DFT results

r²SCAN predicts that the (110) surface of Ti2CrAg (space group P4/mmm) (6.4 Å film) has an electronic DOS in a window of about ±0.2 eV centered on the Fermi energy of 1.203 states/eV per atom.

r²SCAN gives a (10-10)-oriented rhombohedral SnLiS2 surface (space group R-3m, no. 166) (slab thickness = 5.4 Å) an electronic DOS in a window of about ±0.2 eV centered on the Fermi energy of 0.108 states/eV per atom.

DFT-LDA gives a (110)-oriented orthorhombic Sn4Co surface (space group Ccce, no. 68) (slab thickness = 5.4 Å) an electronic DOS in a window of about ±0.2 eV centered on the Fermi energy of 0.674 states/eV per atom.

HSE gives a (10-11)-oriented trigonal In7Mg2 surface (space group P-31m, no. 162) (slab thickness = 8.4 Å) (remark: doubtful) an electronic DOS in a window of about ±0.2 eV centered on the Fermi energy of 0.350 states/eV per atom.

HSE gives a (110)-oriented cubic AlZnPdTi surface (space group F-43m, no. 216) (slab thickness = 4.4 Å) an electronic DOS in a window of about ±0.2 eV centered on the Fermi energy of 0.774 states/eV per atom.

SG4 predicts that tetragonal In2PtRhBa (space group P4/nmm, no. 129) has an electronic DOS in a window of about ±0.2 eV centered on the Fermi energy of 0.478 states/eV per atom.

HSEsol predicts that the (100) surface of YCo2Ge2 (space group P4/nmm) (8.0 Å film) has an electronic DOS in a window of about ±0.2 eV centered on the Fermi energy of 0.360 states/eV per atom.

HSE predicts that the (11-20) surface of Ti2NAs (space group R3m) (9.4 Å film) has an electronic DOS in a window of about ±0.2 eV centered on the Fermi energy of 0.305 states/eV per atom.

OFR2 predicts that FeCo2Al3 (space group P4/mmm) has an electronic DOS in a window of about ±0.2 eV centered on the Fermi energy of 0.560 states/eV per atom, an electron spin polarization in an energy window around E_F of -53.30 % and a largest local spin magnetic moment μ_spin of 0.468 μB.

r²SCAN gives a (11-20)-oriented trigonal ZrHfCN surface (space group P3m1, no. 156) (slab thickness = 6.4 Å) an electronic DOS in a window of about ±0.2 eV centered on the Fermi energy of 0.373 states/eV per atom.

GGA-PBEsol predicts that a (110)-oriented tetragonal Mo3Ta3C4 surface (space group P4mm, no. 99) (slab thickness = 8.8 Å) has an electronic DOS in a window of about ±0.2 eV centered on the Fermi energy of 0.496 states/eV per atom.

GGA-PBEsol gives a (001)-oriented tetragonal CrTa2 surface (space group I4/mmm, no. 139) (slab thickness = 4.8 Å) an electronic DOS in a window of about ±0.2 eV centered on the Fermi energy of 0.880 states/eV per atom.

HSEsol predicts that the (111) surface of Ca2Rh (space group Fm-3m) (15.7 Å film) has an electronic DOS in a window of about ±0.2 eV centered on the Fermi energy of 0.657 states/eV per atom.

HSE12s predicts that a (110) thin film of MoV2 (ca. 11 Å thick, outermost vanadium exchanged for germanium) has an electronic DOS in a window of about ±0.2 eV centered on the Fermi energy of 0.487 states/eV per atom.

HSE predicts that the (010) surface of Hf2CoAu (space group P21/m) (4.2 Å film) has an electronic DOS in a window of about ±0.2 eV centered on the Fermi energy of 0.730 states/eV per atom.

EV93 predicts that the (11-20) surface of Ag5Cu3 (space group R3m) (4.2 Å film) has an electronic DOS in a window of about ±0.2 eV centered on the Fermi energy of 0.316 states/eV per atom.

TASK gives a (100)-oriented tetragonal AgTaZr surface (space group P4/nmm, no. 129) (slab thickness = 6.8 Å) an electronic DOS in a window of about ±0.2 eV centered on the Fermi energy of 0.955 states/eV per atom.

GGA-PBEsol gives a (110)-oriented tetragonal Zn3Au2Ni surface (space group P4/mmm, no. 123) (slab thickness = 8.5 Å) (remark: doubtful) an electronic DOS in a window of about ±0.2 eV centered on the Fermi energy of 0.425 states/eV per atom.

r2SCAN+D3(BJ) gives a (110)-oriented orthorhombic Zr3GeO surface (space group Cmcm, no. 63) (slab thickness = 6.7 Å) an electronic DOS in a window of about ±0.2 eV centered on the Fermi energy of 0.801 states/eV per atom.

GGA-PBEsol predicts that the (11-20) surface of ZrAuCu (space group P-6m2) (13.4 Å film) has an electronic DOS in a window of about ±0.2 eV centered on the Fermi energy of 0.854 states/eV per atom.

r²SCAN predicts that monoclinic FeAgO2 (space group C2/c, no. 15) has an electronic DOS in a window of about ±0.2 eV centered on the Fermi energy of 0.219 states/eV per atom, an electron spin polarization in an energy window around E_F of 41.81 % and a largest local spin magnetic moment μ_spin of 4.058 μB.

r²SCAN predicts that a (001)-oriented orthorhombic Ru6TaTi5 surface (space group Immm, no. 71) (slab thickness = 19.5 Å) has an electronic DOS in a window of about ±0.2 eV centered on the Fermi energy of 0.481 states/eV per atom.

GGA-PBEsol gives O3-TiNaS2 an electronic DOS in a window of about ±0.2 eV centered on the Fermi energy of 0.617 states/eV per atom and an avg. Fermi velocity v_F of 3.153 10⁵ m/s.

GGA-PBEsol gives a (101)-oriented tetragonal In4AuRh surface (space group P4/mmm, no. 123) (slab thickness = 14.8 Å) (remark: doubtful) an electronic DOS in a window of about ±0.2 eV centered on the Fermi energy of 0.484 states/eV per atom.

GGA-PBEsol predicts that a (110)-oriented tetragonal CuRu2Sc3 surface (space group P4/mmm, no. 123) (slab thickness = 9.1 Å) (remark: doubtful) has an electronic DOS in a window of about ±0.2 eV centered on the Fermi energy of 0.696 states/eV per atom.

DFT-LDA gives a (100)-oriented monoclinic GaInAu3Sb surface (space group P21/m, no. 11) (slab thickness = 7.7 Å) (remark: doubtful) an electronic DOS in a window of about ±0.2 eV centered on the Fermi energy of 0.354 states/eV per atom.

GGA-PBEsol gives a (110)-oriented orthorhombic Mn2CrC surface (space group Cmcm, no. 63) (slab thickness = 5.1 Å) (remark: doubtful) an electronic DOS in a window of about ±0.2 eV centered on the Fermi energy of 0.826 states/eV per atom, an electron spin polarization in an energy window around E_F of 1.77 % and a largest local spin magnetic moment μ_spin of 3.106 μB.

optB88-vdW gives the (10-10) surface of BaMgAu2Zn2 (space group P-3m1) (11.7 Å film) (remark: doubtful) an electronic DOS in a window of about ±0.2 eV centered on the Fermi energy of 0.427 states/eV per atom.

r²SCAN gives rhombohedral GaTi2N (space group R3m, no. 160) an electronic DOS in a window of about ±0.2 eV centered on the Fermi energy of 0.444 states/eV per atom and an avg. Fermi velocity v_F of 3.610 10⁵ m/s.

vdW-DF-cx predicts that a (10-10)-oriented hexagonal Cu3La2Si surface (space group P63/mmc, no. 194) (slab thickness = 9.5 Å) has an electronic DOS in a window of about ±0.2 eV centered on the Fermi energy of 0.627 states/eV per atom.

GGA-PBEsol predicts that a (101)-oriented tetragonal Pt4IrSc5 surface (space group P4/mmm, no. 123) (slab thickness = 12.8 Å) (remark: doubtful) has an electronic DOS in a window of about ±0.2 eV centered on the Fermi energy of 0.549 states/eV per atom.

GGA-PBEsol predicts that a (10-10)-oriented hexagonal PdSc6Si2 surface (space group P-62m, no. 189) (slab thickness = 18.9 Å) has an electronic DOS in a window of about ±0.2 eV centered on the Fermi energy of 1.485 states/eV per atom.